First-principles data

At the LDA on r²SCAN+rVV10 geometries level, a free-standing (100) film of 8 cation layers cut from tetragonal (P42/nmc) Hf0.5Zr0.5O2 (indexed on a 3.6 × 3.6 × 5.2 Å cell, Hf and Zr in alternate planes, with 2 × (O replaced by 2 F) on each face per 37 Å² cell) (remark: not checked against measurements; it may have no barrier to the lower form; rough, as the bare film leaves this phase; only metastable) shows a reaction energy relative to the bare film per O replaced by 2 F, consuming HF and releasing H2O (negative if favorable) of -2.131 eV.
According to HSE06 on r²SCAN+rVV10 geometries, a free-standing (100) film of 8 cation layers cut from tetragonal (P42/nmc) HfO2 (indexed on a 3.6 × 3.6 × 5.2 Å cell, with 1 × (O added as a peroxide) on each face per 37 Å² cell) (remark: not checked against measurements; it may have no barrier to the lower form; rough, as the bare film leaves this phase; only metastable) has an energy change on O2 uptake by the bare film to form peroxide, per oxygen atom added (negative if favored) of 1.172 eV.
At the PBEsol on r²SCAN+rVV10 geometries level, a free-standing ZrO2 slab (parent phase: polar orthorhombic Pca21, orientation: (011), cation layers: 8) (polar axis: c, cell area: 38 Å², adsorbed H2O: 1 per face, H⁺ moved from positive to negative face: 1) (remark: not checked against measurements; rough, as the bare film leaves this phase) shows a ΔE per cell for H2O uptake by the bare film (ΔE < 0 is favorable) of -2.186 eV.